DFT results

Calculations on Al(CH3)F2* → Al(CH3)F* + F* on the Al-terminated NiAl(100) surface with rev-vdW-DF2 yield a TS Al···F distance (bond cleavage) of 3.10 Å, a ν_imag of the transition state (magnitude, slab frozen) of 61 1/cm, a net Bader charge of the adsorbate at the transition state of -1.56 e and a ΔZPE‡ (forward) of -0.02 eV.